r2SCAN predicts that MgRuTaO₆ (#102) has a 11 component of the elastic stiffness tensor in Voigt notation of 251 GPa, a 12 component of the elastic stiffness tensor in Voigt notation of 179 GPa, a 13 component of the elastic stiffness tensor in Voigt notation of 128 GPa, a 33 component of the elastic stiffness tensor in Voigt notation of 404 GPa, a 44 component of the elastic stiffness tensor in Voigt notation of 94.9 GPa and a 66 component of the elastic stiffness tensor in Voigt notation of 194 GPa. r2SCAN predicts that antiperovskite Y₃TlC (#221) has a 11 component of the elastic stiffness tensor in Voigt notation of 185 GPa, a 12 component of the elastic stiffness tensor in Voigt notation of 32.1 GPa and a 44 component of the elastic stiffness tensor in Voigt notation of 66.8 GPa. r2SCAN predicts that Co₅Ni (#8) has a 46 component of the elastic stiffness tensor in Voigt notation of -15.3 GPa. r2SCAN predicts that Y₂AgGe (#38) has a 44 component of the elastic stiffness tensor in Voigt notation of 34.2 GPa, a 55 component of the elastic stiffness tensor in Voigt notation of 55.2 GPa and a 66 component of the elastic stiffness tensor in Voigt notation of 62.2 GPa. r²SCAN+U predicts that Mg₇Mn₅O₁₂ (#156) has a 11 component of the elastic stiffness tensor in Voigt notation of 301 GPa, a 12 component of the elastic stiffness tensor in Voigt notation of 91.9 GPa, a 13 component of the elastic stiffness tensor in Voigt notation of 87.7 GPa, a 33 component of the elastic stiffness tensor in Voigt notation of 333 GPa, a 44 component of the elastic stiffness tensor in Voigt notation of 89.2 GPa and a 14 component of the elastic stiffness tensor in Voigt notation of -14.9 GPa. r2SCAN predicts that CaMnIrSi₂ (#119) has a 11 component of the elastic stiffness tensor in Voigt notation of 222 GPa, a 12 component of the elastic stiffness tensor in Voigt notation of 76.3 GPa, a 13 component of the elastic stiffness tensor in Voigt notation of 78.0 GPa, a 33 component of the elastic stiffness tensor in Voigt notation of 211 GPa, a 44 component of the elastic stiffness tensor in Voigt notation of 87.3 GPa and a 66 component of the elastic stiffness tensor in Voigt notation of 93.4 GPa. r²SCAN+U gives MgMn4O8 (P-1) a 24 component of the elastic stiffness tensor in Voigt notation of 19.7 GPa, a 25 component of the elastic stiffness tensor in Voigt notation of -0.3 GPa, a 26 component of the elastic stiffness tensor in Voigt notation of 40.4 GPa, a 34 component of the elastic stiffness tensor in Voigt notation of 1.4 GPa, a 35 component of the elastic stiffness tensor in Voigt notation of -29.4 GPa and a 36 component of the elastic stiffness tensor in Voigt notation of 14.9 GPa. r²SCAN+rVV10 gives C₂₆H₃₄Ag₂N₁₀O₆ (#2) a 24 component of the elastic stiffness tensor in Voigt notation of 1.2 GPa, a 25 component of the elastic stiffness tensor in Voigt notation of -0.3 GPa, a 26 component of the elastic stiffness tensor in Voigt notation of 6.9 GPa, a 34 component of the elastic stiffness tensor in Voigt notation of -1.3 GPa, a 35 component of the elastic stiffness tensor in Voigt notation of 0.0 GPa and a 36 component of the elastic stiffness tensor in Voigt notation of 0.2 GPa. r²SCAN+rVV10 gives Pd₂PtSe₆ (#12) a 46 component of the elastic stiffness tensor in Voigt notation of 5.0 GPa. r2SCAN predicts that Ba₃Sn₅ (#63) has a 11 component of the elastic stiffness tensor in Voigt notation of 57.3 GPa, a 12 component of the elastic stiffness tensor in Voigt notation of 19.4 GPa, a 13 component of the elastic stiffness tensor in Voigt notation of 17.6 GPa, a 22 component of the elastic stiffness tensor in Voigt notation of 55.1 GPa, a 23 component of the elastic stiffness tensor in Voigt notation of 17.6 GPa and a 33 component of the elastic stiffness tensor in Voigt notation of 70.0 GPa. r2SCAN predicts that Ir₂B₃ (#12) has a 44 component of the elastic stiffness tensor in Voigt notation of 54.0 GPa, a 55 component of the elastic stiffness tensor in Voigt notation of 126 GPa, a 66 component of the elastic stiffness tensor in Voigt notation of 56.3 GPa, a 15 component of the elastic stiffness tensor in Voigt notation of 65.7 GPa, a 25 component of the elastic stiffness tensor in Voigt notation of -47.4 GPa and a 35 component of the elastic stiffness tensor in Voigt notation of 5.5 GPa. r2SCAN gives ScNi₅Sb (#123) a 11 component of the elastic stiffness tensor in Voigt notation of 191 GPa, a 12 component of the elastic stiffness tensor in Voigt notation of 120 GPa, a 13 component of the elastic stiffness tensor in Voigt notation of 130 GPa, a 33 component of the elastic stiffness tensor in Voigt notation of 215 GPa, a 44 component of the elastic stiffness tensor in Voigt notation of 76.4 GPa and a 66 component of the elastic stiffness tensor in Voigt notation of 78.4 GPa. r2SCAN gives ScRu₅Ga₄ (#123) a 11 component of the elastic stiffness tensor in Voigt notation of 304 GPa, a 12 component of the elastic stiffness tensor in Voigt notation of 147 GPa, a 13 component of the elastic stiffness tensor in Voigt notation of 156 GPa, a 33 component of the elastic stiffness tensor in Voigt notation of 297 GPa, a 44 component of the elastic stiffness tensor in Voigt notation of 95.7 GPa and a 66 component of the elastic stiffness tensor in Voigt notation of 108 GPa. r2SCAN predicts that Zr5N2 (C2/c) has a 11 component of the elastic stiffness tensor in Voigt notation of 265 GPa, a 12 component of the elastic stiffness tensor in Voigt notation of 111 GPa, a 13 component of the elastic stiffness tensor in Voigt notation of 73.6 GPa, a 22 component of the elastic stiffness tensor in Voigt notation of 227 GPa, a 23 component of the elastic stiffness tensor in Voigt notation of 143 GPa and a 33 component of the elastic stiffness tensor in Voigt notation of 238 GPa. r2SCAN gives LaPd₄Pt (#65) a 44 component of the elastic stiffness tensor in Voigt notation of 58.2 GPa, a 55 component of the elastic stiffness tensor in Voigt notation of 44.1 GPa and a 66 component of the elastic stiffness tensor in Voigt notation of 51.8 GPa. r2SCAN gives Sc₆Ni₂Cu (#71) a 11 component of the elastic stiffness tensor in Voigt notation of 115 GPa, a 12 component of the elastic stiffness tensor in Voigt notation of 62.1 GPa, a 13 component of the elastic stiffness tensor in Voigt notation of 55.5 GPa, a 22 component of the elastic stiffness tensor in Voigt notation of 111 GPa, a 23 component of the elastic stiffness tensor in Voigt notation of 64.5 GPa and a 33 component of the elastic stiffness tensor in Voigt notation of 117 GPa.